Calculated properties

β-Al1.5In0.25Ga0.25O3/β-AlGaO3, (001) orientation, at the in-plane lattice constant of β-AlGaO3 by a dielectric-dependent hybrid + SOC -> electron barrier from β-Al1.5In0.25Ga0.25O3 into β-AlGaO3 0.0703 eV, calculated energy gap of β-Al1.5In0.25Ga0.25O3 6.37 eV, calculated energy gap of β-AlGaO3 6.35 eV
AlSb/GaSb, (110) orientation, at the in-plane lattice constant of InAs by HSE06 + SOC -> electron barrier from AlSb into GaSb -0.319 eV, hole barrier from AlSb into GaSb -0.424 eV, calculated energy gap of AlSb 1.36 eV, calculated energy gap of GaSb 0.619 eV; vs measured: the interface of GaSb with AlSb: conduction band offset 0.49 eV (AlSb's edge is the higher), valence band offset 0.4 eV (GaSb's edge is the higher, 300 K)